tribarium silicate [I4/mcm], Li atom occupying a Si lattice site (Li_Si), 1-in-4 replacement; r2SCAN+D3(BJ)-ATM (remark: doubtful: the cell isn't fully relaxed); net spin magnetic moment per cell: 3 Bohr magnetons; largest atomic spin magnetic moment: 0.457 Bohr magnetons